Within r²SCAN+D3(BJ), Hg4MgSeTe4 in #160 is found to have a calculated E_gap of 0.00 eV.
Within r2SCAN, Ge8S3Se2Te3 in #12 (under an applied pressure of 4.5 GPa) is found to have a calculated E_gap of 0.00 eV.